Zr(PO₄)F (space group C2/c) | r2SCAN with spin–orbit coupling | spin splitting of the valence band: 0.00 meV | valence-band linear Rashba/Dresselhaus spin-splitting coefficient: 0.00 eV Å | conduction-band spin splitting: 0.00 meV | conduction-band spin-splitting coefficient α: 0.00 eV Å
Cs5H3Br2 (space group C2/m) | r2SCAN with spin–orbit coupling | spin splitting of the valence band: 0.00 meV | valence-band linear Rashba/Dresselhaus spin-splitting coefficient: 0.00 eV Å | conduction-band spin splitting: 0.00 meV | conduction-band spin-splitting coefficient α: 0.00 eV Å
LiY(CO3)2 (space group C2/c) | DFT-r2SCAN | E above hull: 0.0 meV atom⁻¹ | atomization energy per atom: 6.11 eV per atom | D_calc: 3.50 g/cc
Sr2Mg3Au4Al (space group P-4m2) | DFT-r2SCAN | mean atoms-in-molecules (AIM) charge on Sr: 1.42 e | mean atoms-in-molecules (AIM) charge on Mg: 1.49 e | mean atoms-in-molecules (AIM) charge on Au: -2.15 e | mean atoms-in-molecules (AIM) charge on Al: 1.30 e
YCo₂SnC (space group Cmcm) | DFT-r2SCAN | ρλ along the worst axis: 27.0 ×10⁻¹⁶ Ω m²
Sr₂Pd₃AgIn₄ (space group P4̄m2) | DFT-r2SCAN | In 5p electron count per atom (filled states): 2.3 | DOS-weighted average of E − EF over occupied In 5p states: -2.37 eV
La₈RuGe₂ (space group C2/m), Mössbauer hyperfine parameters of 99Ru | DFT-r2SCAN | isomer shift (IS) at the Ru site relative to Ru metal: 0.28 mm/s | Mössbauer quadrupole coupling of ruthenium: -0.49 mm/s | Vzz(Ru): -6.35 ×10²¹ V/m² | EFG asymmetry parameter η at the Ru site: 0.22
La₄NiZn₃ (space group P4/mmm) | DFT-r2SCAN | E_f: -0.28 eV per atom
MgZr₄Te₈ (space group C2/m) | DFT-HSE06 | theoretical band-gap energy (incl. SOC): 0.00 eV
Y6In2Al (space group P-62m) | DFT-r2SCAN | bulk modulus B0: 54 GPa
Sr₃Mg₂In (space group P3̄m1) | DFT-r2SCAN | elastic constant C11: 50.8 GPa | elastic constant C12: 14.1 GPa | elastic constant C13: 7.1 GPa | elastic constant C33: 58.1 GPa | elastic constant C44: 13.1 GPa | elastic constant C14: -9.2 GPa
Ti₈O₂N₃ (space group C2/m) | DFT-r2SCAN | average atomic basin volume of titanium from Bader analysis: 11.8 Å3 | average atomic basin volume of oxygen from Bader analysis: 10.2 Å3 | average atomic basin volume of nitrogen from Bader analysis: 11.3 Å3
CaRuRhC₂ (space group I4̄m2) | DFT-r2SCAN | average atomic basin volume of calcium from Bader analysis: 13.7 Å3 | average atomic basin volume of ruthenium from Bader analysis: 15.2 Å3 | average atomic basin volume of rhodium from Bader analysis: 15.3 Å3 | average atomic basin volume of carbon from Bader analysis: 13.0 Å3
Rb₂TiCl₄F₂ (space group C2/m) | r2SCAN with spin–orbit coupling | spin splitting of the valence band: 0.00 meV | valence-band linear Rashba/Dresselhaus spin-splitting coefficient: 0.00 eV Å | conduction-band spin splitting: 0.00 meV | conduction-band spin-splitting coefficient α: 0.00 eV Å
LiBaMnS₃ (space group P2₁/m) | DFT-HSE06 | theoretical Eg (direct): 1.29 eV
Rh2VAl (space group I4/mmm) | DFT-r2SCAN | ε2^inter(0.5 eV): 33 | ε2^inter(0.75 eV): 36 | ε2^inter(1 eV): 30 | ε2^inter(1.25 eV): 22 | ε2^inter(1.5 eV): 20 | ε2^inter(2 eV): 30
Mn₅Ru₆Ga (space group Cmmm) | DFT-r2SCAN | Mn 3d electron count per atom (filled states): 5.5 | DOS-weighted average of E − EF over occupied Mn 3d states: -2.76 eV | Ru 4d electron count per atom (filled states): 7.4 | DOS-weighted average of E − EF over occupied Ru 4d states: -2.62 eV | Ga 4s electron count per atom (filled states): 1.2 | DOS-weighted average of E − EF over occupied Ga 4s states: -7.23 eV
C₆H₄FeN₃O₄S (space group P1̄) | r2SCAN+rVV10 | hole mass 23° off [11̄1̄]: 1.6 m₀ | hole mass 3° off [011̄]: 2.7 m₀ | hole mass 21° off [111]: 5.2 m₀
La₄MgAg₃ (space group Pmmm) | DFT-r2SCAN | λ_dip (reflectance): 600 nm | reflectivity at the dip: 53 %
Cu₂FeAl (space group P4/mmm) | DFT-r2SCAN | atomic volume: 12.1 A^3/atom
SiSeS (space group Ima2) | r2SCAN+rVV10 | electron m* (∥ b): 0.64 m₀ | electron effective mass me* along the c direction: 0.67 m₀ | effective electron mass in the a direction: 2.7 m₀
Ba₇SiO₄(BO₃)₃Br (space group P6₃mc) | DFT-r2SCAN | Vzz(Si): -0.74 ×10²¹ V/m² | EFG asymmetry parameter η at the Si site: 0.00 | Vzz(B): 2.57 ×10²¹ V/m² | EFG asymmetry parameter η at the B site: 0.17 | magnitude of e²qQ/h at the B site: 2.52 MHz | highest NQR transition frequency for B: 1.27 MHz
HfAg₄ (space group I4/m) | DFT-r2SCAN | reflectivity (450 nm): 52 % | reflectivity (550 nm): 55 % | reflectivity (633 nm): 62 % | reflectivity (650 nm): 62 %
Ca2ScAlSe5 (space group Cmc21) | r2SCAN with spin–orbit coupling | spin splitting of the valence band: 0.00 meV | conduction-band spin splitting: 0.00 meV
FeF₃ (iron trifluoride) (space group C2/m) | r2SCAN+U+rVV10 | E_f: -2.52 eV per atom [measured: FeF3 (trigonal, R-3c): formation enthalpy -1042 kJ/mol]
HfTi2Se4 (space group C2/m) | DFT-r2SCAN | atomic volume: 21.1 A^3/atom
ScMgPd₂Ga₂ (space group P3̄m1) | DFT-r2SCAN | magnitude of e²qQ/h at the Mg site: 2.07 MHz | highest NQR transition frequency for Mg: 0.620 MHz | Vzz(Pd): 9.07 ×10²¹ V/m² | EFG asymmetry parameter η at the Pd site: 0.00 | magnitude of e²qQ/h at the Pd site: 145 MHz | highest NQR transition frequency for Pd: 43.4 MHz
Ba₂CuSbO₆ (space group I4/mmm) | DFT-r2SCAN | ρλ along the worst axis: 596 ×10⁻¹⁶ Ω m²
PbY₂NpO₈ (space group Cmmm) | DFT-r2SCAN | E_f: -2.86 eV per atom
NaLi₂US₄ (space group I4̄m2) | DFT-r2SCAN | in-plane electron effective mass m*ab: 4.3 m₀ | electron effective mass me* along the c direction: 37 m₀
Y₃CoIn (space group P1̄) | DFT-r2SCAN (remark: metallic, and in good metals electrons carry most of the heat) | Pugh's ratio B/G: 2.04 | P-wave velocity VP: 4.00 km/s | transverse sound velocity: 2.18 km/s | Debye velocity: 2.43 km/s | Debye characteristic temperature: 244 K | κ_min: 0.53 W/(m·K)
Mn₂Ge (space group P6₃/mmc) | DFT-r2SCAN | free-carrier plasma frequency: 2.67 eV | rms band velocity at the Fermi level: 3.08 ×10⁵ m/s | product of resistivity and mean free path: 22.6 ×10⁻¹⁶ Ω m² | lowest Drude plasma frequency: 2.17 eV | ħω_p (max): 3.46 eV | resistivity × MFP along the best axis: 13.4 ×10⁻¹⁶ Ω m²